Crystal & Symmetry & Case & Method & Remark & Substitution energy E_sub [eV] \\
\hline
gamma-titanium aluminide & - & Sb atom occupying a Ti lattice site, 1 of 16 replaced & PET-MAD-S 1.6 (machine-learned potential) & - & 1.0 \\
tetragonal strontium molybdate & - & Mg atom occupying a Sr lattice site, 1 of 4 replaced & GGA-PBEsol & - & 2.4 \\
wurtz-kesterite copper zinc silicon sulfide & - & Ag atom occupying a Cu lattice site (site 2 of 2), 1 of 8 replaced & GGA-PBEsol & - & 0.5 \\
AgAl4 & C2/m & Si atom occupying an Al lattice site, 1 of 24 replaced & GGA-PBEsol & - & 0.4 \\
In8IrLa2 & Cmmm & Hf atom occupying a La lattice site, 1 of 6 replaced & HSE & doubtful: it includes the strain energy of another functional's geometry & 2.1 \\
ordered Mg0.4Zn0.6S0.2Se0.8 & R3m & Cd atom occupying a Mg lattice site (site 2 of 2), 1 of 8 replaced & vdW-DF3-opt2 & - & 1.5 \\
wurtzite zinc sulfide & - & Ca atom occupying a Zn lattice site, 1 of 18 replaced & vdW-DF2 & - & -2.1 \\
Ti2Ni & Fd-3m & La substituting for Ti (14-fold site), 1 in 16 & MACE-MPA-0 (machine-learned potential) & - & 1.3 \\
Au2Ti & I4/mmm & Si atom occupying a Ti lattice site, 1 of 9 replaced & SevenNet-l3i5 (machine-learned potential) & - & 1.7 \\
BaMg2AgGe & I4mm & Sn substituting for Ge, 1 in 5 & PET-OMat-S (machine-learned potential) & - & 0.0 \\
IrNpSn & P-62m & Bi atom occupying a Sn lattice site, 1 of 9 replaced & LDA & doubtful: it includes the strain energy of another functional's geometry & 0.9 \\
InS (indium monosulfide) & Pnnm & Ni atom occupying a S lattice site, 1 of 16 replaced & HSE & - & 2.5 \\
Al4Ni2TiZn & I4/mmm & vanadium atom occupying a Ti lattice site, 1 of 4 replaced & SevenNet-l3i5 (machine-learned potential) & - & 0.8 \\
Ca4TiN4 & P-1 & Ta substituting for Ti, 1 in 4 & r²SCAN & - & 0.8 \\
Bi3Sb3Se2Te7 & Cm & As atom occupying a Se lattice site (next to 1 Bi and 2 Sb), 1 of 6 replaced & r2SCAN+rVV10 & doubtful: it includes the strain energy of another functional's geometry & 1.0 \\
AgNi2Te3 & P-3m1 & S atom occupying a Te lattice site, 1 of 18 replaced & PET-OMat-S (machine-learned potential) & - & -0.3 \\
MgTiIrPt & I-4m2 & Co substituting for Pt, 1 in 8 & HSE & - & 2.0 \\
ZnPo (zinc polonide) & F-43m & Ga atom occupying a Zn lattice site, 1 of 16 replaced & PET-MAD-S 1.6 (machine-learned potential) & - & 0.2 \\
Ag3SbTe4 & Pmn2_1 & Sn atom occupying a Sb lattice site, 1 of 4 replaced & BEEF-vdW & doubtful: it includes the strain energy of another functional's geometry & -0.6 \\
AgInZr2 & P4/mmm & Cu atom occupying an Ag lattice site, 1 of 8 replaced & PET-OMAD-S (machine-learned potential) & - & 0.1 \\
Co3CrMg2S8 & R-3m & Sn atom occupying a Co lattice site, 1 of 6 replaced & r²SCAN & not the ground state & 0.3 \\
AlCoPtTi & R3m & Sc atom occupying a Ti lattice site, 1 of 8 replaced & r2SCAN+rVV10 & - & 0.1 \\
CuGa2Ti6 & P-62m & Hf atom occupying a Ti lattice site (12-fold site), 1 of 18 replaced & GGA-PBEsol & - & 0.1 \\
ordered CdS0.125Se0.375Te0.5 & P3m1 & Cl atom occupying a Se lattice site (site 2 of 3), 1 of 9 replaced & GGA-PBEsol & - & 0.3 \\
CaCu2GeS4 & I-42m & Cl atom occupying a S lattice site, 1 of 16 replaced & LDA & doubtful: it includes the strain energy of another functional's geometry & 0.5 \\
Pd8AuZn2 & Immm & Cd substituting for Zn, 1 in 6 & HSE & - & 0.6 \\
CsRbTe3 & Cc & Sb atom occupying a Te lattice site (5-fold site), 1 of 18 replaced & HSE & doubtful: it includes the strain energy of another functional's geometry & 0.4 \\
Au4Ti & C2/m & Cd atom occupying an Au lattice site, 1 of 24 replaced & GGA-PBEsol & - & 0.5 \\
GdRbTe4 & P4/nbm & Sr atom occupying a Gd lattice site, 1 of 4 replaced & SevenNet-0+D3(BJ) (machine-learned potential) & - & 0.6 \\
As2BaRuTa & I-4m2 & Al atom occupying an As lattice site, 1 of 10 replaced & HSE & - & 1.7 \\
AlIn5P4Sb2 & P1 & Ru atom occupying an In lattice site (site 1 of 5), 1 of 20 replaced & r2SCAN+D3(BJ)-ATM & doubtful & 1.1 \\
AlB2-type titanium diboride & P6/mmm & Al atom occupying a Ti lattice site, 1 of 8 replaced & r²SCAN & - & 3.6 \\